Simulation summary

We ran DFT-r2SCAN on trigonal SrPtNpO6 (P-31c, #163) and found that its electric field gradient V_zz at Sr is -6.55 ×10²¹ V/m², its Sr quadrupolar asymmetry parameter η_Q is 0.00, its absolute value of eQV_zz/h at the strontium nucleus is 48.3 MHz, its highest Sr NQR frequency is 8.05 MHz, its electric field gradient V_zz at O is 10.8 ×10²¹ V/m² and its O quadrupolar asymmetry parameter η_Q is 0.42.
When tetragonal La2Hf2O5Te2 (I4/mmm, #139) is calculated with r²SCAN+rVV10 shifted to the HSE06 gap, the calculated offset of the absorption onset above the band gap is 0.15 eV, the direct absorption onset at α = 10 μm⁻¹ is 3.43 eV, the coefficient of direct absorption for 589 nm light is 0.018 per μm and the maximum theoretical PV efficiency for a 0.5-micrometer-thick absorber (direct absorption only) is 17.1 %.
We ran DFT-r2SCAN on hexagonal Sc3Pd2CuAl3 (P-62m, #189) and found that its electron occupation of the 3p subshell per aluminum atom is 2.5 and its mean energy of the filled aluminum 3p states measured from the Fermi level is -2.67 eV.
We ran DFT-r2SCAN on Ca2RhGa2 (C2/m) and found that its shortest Rh–Ga bond length is 2.50 Å, its shortest Ca–Ga bond length is 3.03 Å and its shortest Ca–Rh bond length is 3.11 Å.